| Crystal | Space group | Theory | Result | measured |
|---|---|---|---|---|
| Tl3FeO6 | R-3 | HSE06 hybrid DFT | ΔE$_{f}$ -0.8 eV atom⁻¹ | - |
| HfCuGa | No. 194 | r2SCAN, harmonic | r2SCAN-calculated lowest optical vibrational frequency at Γ (minus sign for imaginary modes) -113 1/cm; highest Γ-point phonon frequency without LO-TO splitting (r2SCAN) 257 1/cm; softest cell-doubling zone-boundary phonon in r2SCAN (imaginary frequencies given as negative) -62 1/cm; r2SCAN most negative phonon frequency (0 if no imaginary modes) -113 1/cm; highest frequency in the r²SCAN phonon dispersion 266 1/cm | - |
| (001) Ba$_{4}$AsS$_{2}$ surface | No. 63 | r2SCAN meta-GGA | work function 2.5 eV | - |
| Sb2SiTe4 | R-3m | r2SCAN+D4 | ΔE$_{f}$ 0.0 eV atom⁻¹ | - |
| YNi$_{5}$Ga$_{7}$ | No. 44 | r2SCAN meta-GGA | density ρ 8.05 g/cc; signed distance to the hull of all other phases (positive above) 42 meV/atom; cohesive energy E$_{c}$ 4.10 eV atom⁻¹; D(E$_{F}$) 0.35 per eV per atom | - |
| (001) CuSbSe surface | No. 60 | r2SCAN meta-GGA | surface energy σ 0.4 J m-2 | - |
| eitelite Na$_{2}$Mg(CO$_{3}$)$_{2}$ | - | HSE06 hybrid DFT | calculated band-gap energy 6.6 eV | - |
| Ni(OH)2 | P-3m1 | r2SCAN+U+rVV10 | ΔE$_{f}$ -1.2 eV atom⁻¹ | formation enthalpy = -529.7 kJ/mol (298 K) |